Simulation summary

| Compound | Space group | System | Functional | Remark | [E(slab + n N) − E(slab) − (n/2) E(N<sub>2</sub>)]/n without ZPE [eV] |
|---|---|---|---|---|---|
| hexagonal Os | P6<sub>3</sub>/mmc | self-supporting film (orientation (0001), thickness 1.08 nm), slab of 5 atomic layers, ordered N adlayer (7.7 atoms/nm²) on the top surface | RPBE on rescaled r²SCAN geometries | not checked against measurements | -0.40 |